Calculated properties

a vacancy of O at the 180° domain wall on (100) in polar orthorhombic (Pca21) Hf0.5Zr0.5O2, with the tetragonal pattern kept and the polar layers in register, cations ordered in planes that alternate along c, charge +2, defect at (0.25, 0.25, 0.25) of the non-polar parent's cell, 4-fold O site, one defect per 51 Å² of wall, wall moving with oxygen staying in its cation tetrahedron | HSE06 on r²SCAN+rVV10 geometries (remark: not checked against measurements; the periodic cell distorts the wall's potential step; the wall slides freely from some places; the fixed cell favours places midway through a step; depends on the cell's width; uncorrected for its images' field, which can attract the wall) | overall migration barrier of the domain wall past the defect in the easier direction: 0.792 eV | overall DW propagation barrier across the defect site (harder direction): 0.839 eV
O vacancy paired with Y replacing Hf at a head-to-tail 90° domain wall parallel to (011) in the ferroelectric o-phase (Pca21) of HfO₂, a twin that exchanges b and c, by the operation (a,c,b), charge +1, defect at (0, 0, 0) and (0.25, -0.25, -0.25) of the non-polar parent's cell, 3-fold O site, one defect per 74 Å² of wall, wall moving with oxygen staying in its cation tetrahedron | r²SCAN+rVV10 (remark: not checked against measurements; the periodic cell distorts the wall's potential step; the wall slides freely from some places; only estimated from the clean wall's barrier; uncorrected for its images' field, which can attract the wall) | overall migration barrier of the domain wall past the defect in the easier direction: 0.789 eV | overall DW propagation barrier across the defect site (harder direction): 0.789 eV
Sc_Ga–Sc_Ga complex at the 180° (213̄0) DW in wurtzite-phase GaN, IDB* inversion domain boundary, kinks every 2½ unit cells, wall step by motion of these kinks, defect charge 0, positions (0.333, 0.667, 0) and (-0.667, -0.333, 0) in units of the nonpolar parent's lattice vectors, 1 defect per 87 Å² of wall | r²SCAN+rVV10 (remark: not checked against measurements) | overall migration barrier of the domain wall past the defect in the easier direction: 1.256 eV | overall DW propagation barrier across the defect site (harder direction): 1.257 eV | energy barrier for moving the defect-free domain wall over the same wall area: 1.138 eV
Mg in place of Al paired with Hf in place of Al at the 180° domain wall on (11-20) in wurtzite AlN, the armchair inversion boundary, charge 0, defect at (0.333, 0.667, 0) and (-0.667, -0.333, 0) of the non-polar parent's cell, one defect per 107 Å² of wall, wall moving held flat | HSE06 on r²SCAN+rVV10 geometries (remark: not checked against measurements) | overall migration barrier of the domain wall past the defect in the easier direction: 2.102 eV | overall DW propagation barrier across the defect site (harder direction): 2.102 eV | energy barrier for moving the defect-free domain wall over the same wall area: 2.017 eV
N-site O impurity paired with one Ga vacancy at the (101̄0) wall between 180° domains in wurtzite GaN, IDB* zigzag inversion boundary, net charge -2 on the defect, crystal coordinates (0.333, 0.667, 0) and (-0.333, 0.333, 0) in the non-polar parent cell, defect density on the wall 1 per 99 Å², wall moving as a whole flat front | r²SCAN+rVV10 (remark: not checked against measurements; uncorrected for its images' field, which can attract the wall) | overall migration barrier of the domain wall past the defect in the easier direction: 4.148 eV | overall DW propagation barrier across the defect site (harder direction): 4.230 eV
Al_Hf–V_O pair at the 180° domain wall lying in the (010) plane of the polar o-phase (Pca2₁) of HfO₂, wall without tetragonal-mode reversal or polar-layer shift, moving with O kept inside its metal tetrahedron, one q = +1 complex per 53 Å² of wall, located at (0, 0, 0) and (-0.25, -0.25, -0.25) in the non-polar parent cell, 3-fold O site | PBEsol on r²SCAN+rVV10 geometries (remark: not checked against measurements; the defect partly reverses its neighbours; the wall slides freely from some places; only estimated from the clean wall's barrier; uncorrected for its images' field, which can attract the wall) | overall migration barrier of the domain wall past the defect in the easier direction: 1.118 eV | overall DW propagation barrier across the defect site (harder direction): 1.798 eV
Sc_Al–Sc_Al complex at the 180° (213̄0) DW in wurtzite-phase AlN, IDB* inversion domain boundary, kinks every 2½ unit cells, wall step by motion of these kinks, defect charge 0, positions (0.333, 0.667, 0) and (-0.333, 0.333, 0.5) in units of the nonpolar parent's lattice vectors, 1 defect per 82 Å² of wall | LDA on r²SCAN+rVV10 geometries (remark: not checked against measurements) | overall migration barrier of the domain wall past the defect in the easier direction: 1.082 eV | overall DW propagation barrier across the defect site (harder direction): 1.082 eV | energy barrier for moving the defect-free domain wall over the same wall area: 0.976 eV
Sc_Al–O_N complex at the 180° domain wall lying in the (101̄0) plane of wurtzite AlN, IDB* zigzag inversion boundary, net charge +1 on the defect, crystal coordinates (0.333, 0.667, 0) and (-0.333, 0.333, 0) in the non-polar parent cell, defect density on the wall 1 per 93 Å², wall moving as a whole flat front | r²SCAN on r²SCAN+rVV10 geometries (remark: not checked against measurements; uncorrected for its images' field, which can attract the wall) | overall migration barrier of the domain wall past the defect in the easier direction: 3.309 eV | overall DW propagation barrier across the defect site (harder direction): 3.344 eV
a vacancy of O at the 180° domain wall on (100) in polar orthorhombic (Pca21) HfO2, with the tetragonal pattern reversed and the polar layers in register, charge +2, defect at (0.25, 0.25, 0.25) of the non-polar parent's cell, 4-fold O site, one defect per 51 Å² of wall, wall moving with oxygen crossing the cation plane | LDA on r²SCAN+rVV10 geometries (remark: not checked against measurements; the wall slides freely from some places; uncorrected for its images' field, which can attract the wall) | overall migration barrier of the domain wall past the defect in the easier direction: 0.423 eV | overall DW propagation barrier across the defect site (harder direction): 0.425 eV
a vacancy of Pb paired with a vacancy of O at the head-to-tail 90° domain wall on (101) in tetragonal PbTiO3, charge 0, defect at (0, 0, 0) and (-0.5, 0, -0.5) of the non-polar parent's cell, one defect per 89 Å² of wall | r²SCAN+rVV10 (remark: not checked against measurements; a lower bound) | overall migration barrier of the domain wall past the defect in the easier direction: 0.282 eV | overall DW propagation barrier across the defect site (harder direction): 0.283 eV | energy barrier for moving the defect-free domain wall over the same wall area: 0.043 eV